First-principles data

## τ-MnAl (P4/mmm), -0.5% [100] uniaxial strain
GGA-PBEsol results
DOS near E$_F$ (about ±0.2 eV): 0.537 states/eV per atom
average electron speed at the Fermi level: 4.665 10⁵ m/s
spin polarization near the Fermi level: -38.17 %
largest local spin magnetic moment μ$_{spin}$: 2.317 μ_B
E(ε) − E(0): 0.203 meV atom⁻¹
longitudinal stress in uniaxial tension (+) or compression (−): -1.072 GPa
lab value: unstrained MnAl (τ, P4/mmm): ordered moment = 1.94 μB (for Mn)

## HfAgGa (P-6m2)
DFT-LDA results
DOS near E$_F$ (about ±0.2 eV): 0.568 states/eV per atom
average electron speed at the Fermi level: 4.524 10⁵ m/s

## Sc$_3$CoAl$_3$Ga$_2$ (P-62m)
optB88-vdW results
DOS near E$_F$ (about ±0.2 eV): 0.416 states/eV per atom

## VPdSb (F-43m), at a pressure of 2.5 GPa
MS-PBEl results
DOS near E$_F$ (about ±0.2 eV): 0.556 states/eV per atom
average electron speed at the Fermi level: 2.535 10⁵ m/s
spin polarization near the Fermi level: 83.23 %
largest local spin magnetic moment μ$_{spin}$: 2.070 μ_B

## ZnY3N (Pmmm), on the lattice of MgY3N
DFT-LDA results
DOS near E$_F$ (about ±0.2 eV): 0.755 states/eV per atom

## TiCu$_2$Al (F-43m)
WC results
DOS near E$_F$ (about ±0.2 eV): 0.578 states/eV per atom
average electron speed at the Fermi level: 3.326 10⁵ m/s

## TiNbAu (P4/nmm), at a pressure of 4 GPa
SCAN+rVV10 results
DOS near E$_F$ (about ±0.2 eV): 0.819 states/eV per atom

## LaRuRh (Imma)
HSE results
DOS near E$_F$ (about ±0.2 eV): 0.492 states/eV per atom

## Mo$_6$PtGa (Pm-3)
r²SCAN results
remark: doubtful
DOS near E$_F$ (about ±0.2 eV): 0.651 states/eV per atom

## PdAgO2 (Pmmm), -2% biaxial strain in the (001) plane
r²SCAN results
DOS near E$_F$ (about ±0.2 eV): 0.442 states/eV per atom
average electron speed at the Fermi level: 3.242 10⁵ m/s
E(ε) − E(0): 5.327 meV atom⁻¹
half-trace of the in-plane stress tensor (compression negative): -3.045 GPa

## MgLaAl$_2$ (P4/mmm)
SCAN results
DOS near E$_F$ (about ±0.2 eV): 0.394 states/eV per atom

## ScPdCuGe2 (I-4m2), -3.6% biaxial strain in the (001) plane
r2SCAN+D3(BJ)-ATM results
DOS near E$_F$ (about ±0.2 eV): 0.359 states/eV per atom
E(ε) − E(0): 23.32 meV atom⁻¹
half-trace of the in-plane stress tensor (compression negative): -6.596 GPa

## CaNiCu$_2$ (R3m)
r²SCAN results
DOS near E$_F$ (about ±0.2 eV): 0.435 states/eV per atom
average electron speed at the Fermi level: 5.803 10⁵ m/s
isotropically averaged Drude plasma energy: 5.313 eV
Drude plasma frequency for light polarized in the basal plane: 5.894 eV
intraband plasma energy for polarisation parallel to the c axis: 3.900 eV
mean ρ$_0$ × λ over crystal directions: 12.19 10⁻¹⁶ Ω m²

## Be2PbS3 (P-3m1)
r²SCAN results
DOS near E$_F$ (about ±0.2 eV): 0.068 states/eV per atom

## B1 ScS, +2.4% [110] uniaxial strain
HSE results
DOS near E$_F$ (about ±0.2 eV): 0.416 states/eV per atom
average electron speed at the Fermi level: 9.011 10⁵ m/s
E(ε) − E(0): 3.675 meV atom⁻¹
longitudinal stress in uniaxial tension (+) or compression (−): 2.614 GPa

## YZnGa5 (P4/mmm)
HSE results
DOS near E$_F$ (about ±0.2 eV): 0.262 states/eV per atom

## C11b Cr$_2$Al (I4/mmm), +1% [100] uniaxial strain
HSE results
DOS near E$_F$ (about ±0.2 eV): 0.461 states/eV per atom
average electron speed at the Fermi level: 4.944 10⁵ m/s
E(ε) − E(0): 1.475 meV atom⁻¹
longitudinal stress in uniaxial tension (+) or compression (−): 3.587 GPa

## Pt2GaSi (P4/mmm)
GGA-PBEsol results
DOS near E$_F$ (about ±0.2 eV): 0.335 states/eV per atom
average electron speed at the Fermi level: 8.070 10⁵ m/s
isotropically averaged Drude plasma energy: 6.597 eV
Drude plasma frequency for light polarized in the basal plane: 6.798 eV
intraband plasma energy for polarisation parallel to the c axis: 6.175 eV
mean ρ$_0$ × λ over crystal directions: 10.05 10⁻¹⁶ Ω m²

## NbMoPd (P4/nmm), under biaxial strain of -2% in the (001) plane
DFT-LDA results
DOS near E$_F$ (about ±0.2 eV): 0.668 states/eV per atom

## Zr$_4$CoPd (P4/mmm), at the lattice parameters of Ti$_4$CoPd
r²SCAN results
remark: doubtful: the cells may be in different spin or electronic states, so their differences needn't come from the stated change
DOS near E$_F$ (about ±0.2 eV): 0.733 states/eV per atom

## MgZrRu$_4$ (F-43m), under biaxial strain of +2% in the (001) plane
r2SCAN+D3(BJ)-ATM results
DOS near E$_F$ (about ±0.2 eV): 1.044 states/eV per atom
E(ε) − E(0): 5.250 meV atom⁻¹
half-trace of the in-plane stress tensor (compression negative): 2.781 GPa

## ordered Hf$_{0.5}$Ti$_{0.5}$Ir$_2$Zn (P4/mmm)
HISS results
DOS near E$_F$ (about ±0.2 eV): 0.045 states/eV per atom

## Mn$_2$CoGa (F-43m), under biaxial strain of +1.2% in the (001) plane
AM05 results
DOS near E$_F$ (about ±0.2 eV): 1.311 states/eV per atom
average electron speed at the Fermi level: 1.723 10⁵ m/s
spin polarization near the Fermi level: -37.96 %
largest local spin magnetic moment μ$_{spin}$: 2.884 μ_B

## PbSi$_7$ (Cmm2)
rev-vdW-DF2 results
DOS near E$_F$ (about ±0.2 eV): 0.125 states/eV per atom